DFT results

a Si dangling bond (backed by two O and one Si) with added Cl near the interface of SiO2 on Si(111), 1.4 Å into the amorphous SiO2 from interface 1 by HSE (remark: one site in one model; the site was built around H, so may be tight; a lower structure may be missing; not checked against measurements) -> energy of passivation with Cl<sub>2</sub> molecules as the source or sink of atoms (E<sub>F</sub> midway between the Si VBM and CBM, negative if exothermic) -3.16 eV, reaction energy ΔE of defect + HCl → passivated defect + 1/2 H<sub>2</sub> (Fermi level at Si midgap, negative when exothermic) -2.18 eV
N_2O≡Si• dangling bond with added Cl, near the Si<sub>2</sub>N<sub>2</sub>O/Si(001) interface, 3.5 Å into the amorphous Si2N2O from interface 1 by HSE (remark: one site in one model; the site was built around H, so may be tight; a lower structure may be missing; not checked against measurements) -> energy of passivation with Cl<sub>2</sub> molecules as the source or sink of atoms (E<sub>F</sub> midway between the Si VBM and CBM, negative if exothermic) -2.23 eV, reaction energy ΔE of defect + HCl → passivated defect + 1/2 H<sub>2</sub> (Fermi level at Si midgap, negative when exothermic) -1.25 eV